{"formula": "Ge at the Σ13 (510)[001] symmetric tilt grain boundary in bcc Mo", "case": "substituting on the most compressed Mo site, one solute atom per 0.76 nm²", "xc": "DFT-r2SCAN", "remark": "this method missed its lab check", "segregation energy ΔE_seg from a bulk Mo substitutional site (negative if bound) [eV]": -0.55}